According to LDA, an isolated sheet of arsenic telluride has a valence band maximum below the vacuum level of 5.14 eV.
According to r2SCAN, the (110) surface plane of K2PuCl6 (No. 12) (d_slab = 17.6 Å) has a valence band maximum below the vacuum level of 6.06 eV.
At the BEEF-vdW level, the (11-20) surface plane of In4AlN3P2 (No. 160) (d_slab = 3.7 Å) shows a valence band maximum below the vacuum level of 5.37 eV.
At the r2SCAN level, the (010) surface plane of magnesium orthogermanate (No. 55) (d_slab = 18.0 Å) shows a valence band maximum below the vacuum level of 6.72 eV.
According to MS-B86bl, the (110) surface plane of In2Ti2O7 (No. 12) (d_slab = 15.6 Å) has a valence band maximum below the vacuum level of 7.01 eV.
According to HISS, the (101) surface plane of BeAg2I4 (No. 121) (d_slab = 5.6 Å) has a valence band maximum below the vacuum level of 7.01 eV.
At the HSEsol+SOC level, the (11-20) surface plane of ZnInAsTe (No. 160) (d_slab = 4.3 Å) shows a valence band maximum below the vacuum level of 5.68 eV.
At the LDA level, the (110) surface plane of Ti2FePtSb2 (No. 122) (d_slab = 8.5 Å) shows a valence band maximum below the vacuum level of 4.39 eV.
At the HSE06+D3 level, an isolated sheet of TeSe2 (No. 5) (5 layers thick) shows a valence band maximum below the vacuum level of 5.51 eV.
At the r2SCAN level, the (110) surface plane of rubidium hexafluorosilicate (No. 225) (d_slab = 11.9 Å) shows a valence band maximum below the vacuum level of 8.51 eV.
At the r²SCAN+D3(BJ)-ATM level, the (010) surface plane of YGe2NbO6 (No. 38) (d_slab = 9.3 Å) shows a valence band maximum below the vacuum level of 6.49 eV.
At the LDA level, the (100) surface of K2NaSbO4 (I-4) (12.2 Å film) shows a valence band maximum below the vacuum level of 6.00 eV.
At the HISS level, the (010) surface of InGaB2As4 (P1) (5.5 Å film) shows a valence band maximum below the vacuum level of 5.69 eV.
According to revTPSS, the (10-10) surface plane of K2HfH6 (No. 189) (d_slab = 16.3 Å) has a valence band maximum below the vacuum level of 4.14 eV.
According to HSE06, the (11-20) surface plane of cobalt(II) oxide (No. 186) (d_slab = 8.6 Å) (remark: not the ground state; doubtful) has a valence band maximum below the vacuum level of 6.46 eV.
According to PBEsol, the (010) surface plane of SrVO3 (No. 11) (d_slab = 4.0 Å) has a valence band maximum below the vacuum level of 2.68 eV.
According to PBEsol, a slab model of the (110) surface of cadmium oxide (approximately 11 Å thick) has a valence band maximum below the vacuum level of 4.87 eV.
At the HSE06 level, the (100) surface plane of Ga2BN3 (No. 44) (d_slab = 8.8 Å) shows a valence band maximum below the vacuum level of 6.08 eV.
According to r2SCAN, the (001) surface of CaO2 (Immm) (13.7 Å film) has a valence band maximum below the vacuum level of 4.11 eV.
At the rVV10 level, an isolated sheet of At2Br (No. 5) (layer number N = 1) shows a valence band maximum below the vacuum level of 5.79 eV.
At the HSE06 level, the (100) surface of HgZn4S3Se2 (Imm2) (7.9 Å film) shows a valence band maximum below the vacuum level of 6.27 eV.
At the MS-B86bl level, the (001) surface plane of thenardite-type cadmium orthosilicate (d_slab = 8.9 Å) shows a valence band maximum below the vacuum level of 6.52 eV.
At the r2SCAN level, the (11-20) surface plane of Li2HCl (No. 166) (d_slab = 11.6 Å) shows a valence band maximum below the vacuum level of 5.65 eV.
According to SCAN, a sheet of KSnFBr2 (P21/m) (1 layer) has a valence band maximum below the vacuum level of 6.18 eV.